DFT results

| compound | system | theory | remark | result |
|---|---|---|---|---|
| gaseous BH | name: boron monohydride | r²SCAN-D4//ωB97X-D3(BJ) | this method's mean absolute error is over its lab check's limit | vertical ionization energy 9.36 eV |
| gaseous Pd(PF3)3 | name: tris(trifluorophosphine)palladium | r²SCAN-D4//ωB97X-D3(BJ) | not checked against measurements | vertical ionization energy 9.38 eV; adiabatic IE 8.29 eV; vertical electron affinity EA_v 1.13 eV; adiabatic EA 1.60 eV; negative-ion vertical detachment energy 1.92 eV |